DFT results

CoSnNi₆ [No. 123] was studied in SOGGA, where its density of states within about 0.4 eV of the Fermi level equals 1.162 states/eV per atom, its spin polarisation near the Fermi level equals -51.73 % and its largest spin moment on one atom equals 1.793 μB.